Simulation summary

Compound & Case & Method & Remark & ¹⁷O NMR quadrupolar coupling parameter C_Q [MHz] \\
\hline
amorphous InGaZnO4 (cooled at 3 K/ps) & O atom (bonded to 2 Ga and 1 Zn at 1.81 to 1.92 Å), defect-free, quenched sample 4 & HSE06 on r2SCAN geometries & such values missed their lab check; a learned potential made the glass & 5.96 \\